Hg3Sb2AsP3 [Cm] was studied in optB88-vdW (remark: doubtful: it includes the strain energy of another functional's geometry), where its energy of mixing from HgAsP and HgSbP in the R3m structure equals 2.297 meV/atom.